Crystal, Symmetry, Functional, Remark, "E_mix (ref. V5Ru3 and Nb5Ru3, both Cmmm) [meV/atom]"
Ru3V3Nb2, "Cmmm, No. 65", MS-PBEl, doubtful: it includes the strain energy of another functional's geometry, 43.78